CHf₂S MAX phase in P6₃/mmc by r2SCAN => formation energy per atom -1.5 eV per atom
lithium manganese fluoride (Li₂MnF₆) in P-3m1 by r2SCAN => formation energy per atom -2.9 eV per atom
palladium bismuth antimonide (PdBiSb) in P2₁3 by r2SCAN => formation energy per atom -0.3 eV per atom
strontium copper manganese oxide (SrCuMn₂O₆) in C2/m by PBE => formation energy per atom -1.8 eV per atom
HfZrO4 in P21 by r2SCAN => formation energy per atom -3.8 eV per atom
KMoReO6 in F-43m by r2SCAN => formation energy per atom -2.0 eV per atom
sodium yttrium oxide (NaYO₂) in P6₃/mmc by PBE => formation energy per atom -2.8 eV per atom
NaO₉OsSr₂Tc₂ in C2/m by r2SCAN => formation energy per atom -2.1 eV per atom
cesium cobalt oxide (CsCoO₂) in C2/c by r2SCAN+U => formation energy per atom -1.3 eV per atom
potassium copper antimonide (K₃Cu₃Sb₂) in R-3m by HSE06 => formation energy per atom -0.3 eV per atom
intermetallic Y₂Al in Pnma, spin-unpolarized by r2SCAN => formation energy per atom -0.3 eV per atom
rubidium neodymium scandium selenide (Rb₂NdScSe₄) in R-3m by r2SCAN+rVV10 => formation energy per atom -1.9 eV per atom
BaFe₃KMnO₇ in P6₃ by r2SCAN+U => formation energy per atom -1.9 eV per atom
copper oxide (Cu₂O₃) in Fdd2 by r2SCAN+rVV10 => formation energy per atom -0.6 eV per atom
intermetallic Sc₃Ir₂PdAl₃ in P-62m by r2SCAN => formation energy per atom -0.9 eV per atom
iron gallium germanide (Fe₃GaGe₂) in P6/mmm by PBE => formation energy per atom -0.2 eV per atom
(H3O)HSO4 in P-1 by r2SCAN => formation energy per atom -1.2 eV per atom
Bi₂ClLuO₄ in P4/mmm by PBE => formation energy per atom -2.0 eV per atom
SrAgGe3 in I4mm by r2SCAN => formation energy per atom -0.3 eV per atom
F₂Hg₃Se₂ in I2₁3 by r2SCAN+rVV10 => formation energy per atom -0.9 eV per atom
tantalum niobium selenide (TaNb₄Se₄) in I4/m by r2SCAN+rVV10 => formation energy per atom -0.8 eV per atom
Cu2B2S3 in C2/m, no spin by PBE => formation energy per atom -0.3 eV per atom
intermetallic MnRhPt₂ in P4/mmm by r2SCAN+rVV10 => formation energy per atom -0.4 eV per atom
intermetallic Pt₂InAl₂ in P-3m1 by r2SCAN => formation energy per atom -0.8 eV per atom